Simulation summary

amorphous indium gallium oxide with an atomic In:Ga ratio of 1:5, O atom (neighbours Ga at 1.89 Å (which has 3 O), Ga at 1.91 Å (4 O), Ga at 2.04 Å (5 O); 2.72 Å from the defect) at an O vacancy holding one H (charge 0; as H on metal; the missing O was bonded to 3 Ga; nearest metals Ga at 1.8 Å, Ga at 2.0 Å, Ga at 2.7 Å, Ga at 3.1 Å and Ga at 3.4 Å)
functional: HSE06 on r2SCAN geometries
remark: not checked against measurements; a learned potential made the glass; this form is never the stable one in HSE06
isotropic hyperfine interaction constant of the ¹⁷O nucleus: -96.0 MHz
oxygen-17 principal hyperfine parameter A of smallest magnitude: -83.0 MHz
intermediate-magnitude principal component of the oxygen-17 hyperfine interaction: -84.0 MHz
largest-magnitude ¹⁷O A-tensor principal component: -121 MHz

GaAl7N8 in Cm, Cr on Ga's site, an ordered alloy
functional: DD-RSH-CAM
remark: less sure for a partly filled d or f shell; this method missed its lab check
(1+/0) CTL above the VBM: 2.45 eV
(1+/0) CTL below the CBM: 3.54 eV
(0/1−) CTL above the VBM: 3.93 eV
(0/1−) CTL below the CBM: 2.05 eV

first transition state in the aqueous cleavage of the Si-O bond of Si(OSiH3)(OH)2-OSiH3 (a cluster model of SiO2) by water (helped by F⁻), 3 further explicit waters, etchant at 1 mol/L, associative path; at this point: Si-O forms
functional: ωB97M-V/SMD//B3LYP-D4
Wiberg bond order (WBO) of the silicon–oxygen bond to the leaving group: 0.69
central Si atomic charge (IAO): 1.88 e
leaving-oxygen IAO charge: -1.02 e
Wiberg bond index (WBI) for the incipient Si–O bond: 0.23

α-cristobalite SiO2(101) with 4.9 single silanols per nm², band of the O-H stretch of weakly hydrogen-bonded OH bonded to Si (one mode per cell) at the reacting site after the step O-H* + SiMe2(NMe2)2 → O-SiMe(NMe2)2* + CH4, 1.6 nm² cell
functional: DFT-PBEsol
remark: not checked against measurements; the product may have lower forms
out-of-plane IR intensity per cell: 6.8 km/mol

gas-phase dissociative electron attachment e⁻ + Ti(NEtMe) → Ti⁻ + NEtMe
functional: PBE0-D3(BJ)//ωB97X-D3(BJ)
remark: not checked against measurements; a ground state's spin is unsure
thermochemical threshold at 0 K: 2.69 eV

H3PO4-promoted Si–N hydrolysis of the silicon nitride model cluster Si(NH2)2F-NHSiH3 in water, with 3 extra explicit water molecules and 1 M etchant, via an associative route
functional: PBE0-D3(BJ)/SMD//B3LYP-D4
remark: this method missed its lab check; the change with temperature is unreliable; probably overstates the barrier, as another protonated group would leave first; ωB97M-V's Si-N barriers are far below those from measured etch rates
log10 of the pseudo-first-order Eyring rate constant per bond in s⁻¹ at 80 °C and 1 mol/L etchant: -1.2
log10 of the pseudo-first-order Eyring rate constant per bond in s⁻¹ at 160 °C and 1 mol/L etchant: 1.4

C in Fd-3m, C knock-on, PKA bonded to 4 C, 184-atom supercell, T = 0 K, recoil about 3° off [-1-1-1] and 69° from the direction to a bonded neighbor, impact parameter 0.2 Å with the C atom 4.6 Å ahead
functional: r2SCAN molecular dynamics
remark: not checked against measurements
E_stored (relaxed defects, E_PKA = 35.7 eV): 18.85 eV

NH3 on pristine rutile-type SnO2(110), intact molecule, surface coverage 0.78 nm^-2
functional: r2SCAN+rVV10
shortest bond from adsorbate N to surface Sn: 2.22 Å
minimum H-bond length, adsorbate N-H···O (H···acceptor distance): 1.94 Å
largest change in d(N–H) from the free to the adsorbed molecule: 0.024 Å

zinc-blende GaAs in F-43m, Si on As's site next to interstitial H, charge 0, nearly C3v symmetry, local vibrational mode: the 5th highest of 6, a bend or wag of H across its bonds to Si and Ga
functional: DFT-r2SCAN
fractional contribution of the defect's hydrogen atom to the kinetic energy of the mode: 0.59
mode KE fraction on one Ga (1.70 Å from defect H): 0.11
squared amplitude of the normalized mass-weighted eigenvector on a nearby As atom (larger value of 2 such atoms): 0.07
fraction of the mode's kinetic energy on a nearby As atom (smaller contribution of 2 such atoms): 0.07
mode KE fraction on one Ga at 2.37 Å from defect Si (higher of 2 values): 0.05
lower of the kinetic energy distribution (KED) fractions for the 2 gallium atoms 2.37 Å from the defect's silicon: 0.04

the second transition state in the aqueous cleavage of the Hf-O bond of Hf(OH)3-OHf(OH)3 (a cluster model of HfO2) by oxalic acid, 3 further explicit waters, etchant at 1 mol/L, a path on which the metal first binds the new group; at this point: Hf-O forms
functional: ωB97M-V/SMD//B3LYP-D4
Wiberg bond order (WBO) of the hafnium–oxygen bond to the leaving group: 0.45
central Hf atomic charge (IAO): 1.76 e
leaving-oxygen IAO charge: -0.80 e
Wiberg bond index (WBI) for the incipient Hf–O bond: 0.09

the gas-phase reaction Ru(PhEt)(chd) → Ru(chd) + PhEt, PhEt: ethylbenzene, chd: 1,3-cyclohexadiene
functional: ωB97M-V//PBE0-D3(BJ)
remark: not checked against measurements; unsure, as CCSD(T) disagrees
enthalpy of bond dissociation at 298 K: 307.3 kJ mol⁻¹
reaction Gibbs free energy at 298 K and 1 bar: 248 kJ mol⁻¹
reaction Gibbs free energy at 500 K and 1 bar: 207 kJ mol⁻¹
reaction Gibbs free energy at 700 K and 1 bar: 167 kJ mol⁻¹

clean NiAl(110) surface, N atom (bonded to N, and to Al and 2 Ni of the surface) of intact adsorbed N2O, at a coverage of 1.08/nm²
functional: r2SCAN+rVV10
remark: at best metastable, as a reacted form is lower
d(N–N): 1.29 Å
interatomic distance of the N-Al bond (adsorbate to substrate): 1.89 Å
minimum adsorbate–substrate bond length d(N–Ni): 1.92 Å
N-Ni bond length to surface (max): 2.11 Å
vertical distance above the highest heavy atom of the adsorbate-free surface: 1.0 Å

uncovered Pt(111) substrate, one impact of a neutral 6.8 eV Xe atom, θ_i = 30° from the normal, impact parameters b_1 = 0.68 Å and b_2 = 1.95 Å (both top-layer Pt), T_s = 0 K, depth = 0 at the topmost host atom, negative above
functional: r2SCAN molecular dynamics
remark: one trajectory, not a mean
nearest-neighbor distance of the projectile at t = 132.2 fs: 2.77 Å
nearest-neighbor distance of the projectile at t = 168.2 fs: 3.15 Å
nearest-neighbor distance of the projectile at t = 204.2 fs: 3.41 Å
nearest-neighbor distance of the projectile at t = 240.2 fs: 3.76 Å
nearest-neighbor distance of the projectile at t = 276.2 fs: 4.18 Å
nearest-neighbor distance of the projectile at t = 312.2 fs: 4.67 Å

Ca2Ni3Ge2 in Pmma, r2SCAN structure, axes b < c < a
functional: LAK + Boltzmann transport with a constant mean free path
remark: the same calculation in r2SCAN missed its lab check; so anisotropic that a polycrystal's value can lie far from the mean
apparent Hall density at T = 295 K based on the magnitude of the average R_H: 3.41 ×10²² cm⁻³
μ_H(295 K) per nm of mean free path: 0.894 cm² V⁻¹ s⁻¹

clean TiN(100) surface, reaction Ru(EtCp)(dmpd) → Ru(EtCp)* + dmpd* (Ru(EtCp)(dmpd) = (2,4-dimethylpentadienyl)(ethylcyclopentadienyl)ruthenium) at a full inhibitor layer of butylphosphonic acid (bound by BuPO3H2 → PC4H10O3* + ½ H2; 5.6 per nm²), less one molecule per cell,, 1.78 nm² supercell, gas pressure 10 Pa
functional: transition-state theory on optB88-vdW//r2SCAN+rVV10
remark: not checked against measurements; a surface atom is drawn up, over an unknown barrier; from a constrained structure, not a true saddle; its electronic state is in doubt; the final products' energy is unknown; with estimated vibrations
log₁₀ of the net reaction rate per surface site (s⁻¹) at 150 °C, side reactions ignored: -85.7
log₁₀ of the net reaction rate per surface site (s⁻¹) at 250 °C, side reactions ignored: -69.6
log₁₀ of the net reaction rate per surface site (s⁻¹) at 350 °C, side reactions ignored: -58.7

gas-phase dissociation RhCp(CNMe)⁻ → RhCp + CNMe⁻ (as loosely held pieces), CNMe: methyl isocyanide
functional: ωB97M-V//ωB97X-D3(BJ)
remark: not checked against measurements
dissociation energy D_0: 2.98 eV